Computed values

HfSb2 (P4/nmm), neutral Sb vacancy (5-fold site), 24-atom cell, Sb-rich by PET-OMat-S (machine-learned potential) -> formation energy 2.3 eV
Ba$_2$Sn$_3$S$_8$ (C2/m), neutral missing Sn atom (site 2 of 2), 26-atom cell, from the pure elements by PBEsol -> formation energy 2.1 eV
Ca$_5$YAg$_3$ (Amm2) by r²SCAN -> formation energy per atom -0.2 eV atom⁻¹
Pd4NiAl5 (P4/mmm), Ge substituting for Al (site 1 of 3), 1 in 20 by r²SCAN+rVV10 -> average DOS within approximately ±0.4 eV of the Fermi level 0.324 states/eV per atom